DFT results

CePd6Sb in Fm-3m was studied in DFT (r2SCAN), where its ΔH_f equals -0.6 eV per atom. Within DFT (PBE), Sc3ReC4 in Immm is found to have a net magnetization of 0.0 μB per atom. NiO3V in C2/m was studied in DFT (r2SCAN), where its cell volume per atom equals 13 Å3/atom. CoNbSi in Pnma was studied in DFT (PBEsol), where its cell volume per atom equals 13 Å3/atom.